cubic Ag2CuSn in Fm-3m by DFT (PBEsol) → lowest zone-center optical phonon frequency (negative if imaginary) 97.61 1/cm
monoclinic diphosphorus trisulfide in P21/m by r²SCAN+D3(BJ) → density 2.619 g/cc, average nearest-neighbor distance 2.176 Å, cell length a 7.340 Å, cell length b 3.460 Å, unit-cell edge length c 7.894 Å, angle β between the conventional lattice vectors a and c 90.40 deg
LaSc3Co4Ge2Si2 in I4mm, -3% biaxial strain in the (001) plane by SevenNet-0 (machine-learned potential) → cell volume per atom 16.7 Å³/atom
trigonal NbSn2S2Se4 in P3m1, -1.2% (0001) biaxial strain by DFT-LDA → average DOS within approximately ±0.2 eV of the Fermi level 0.564 states/eV per atom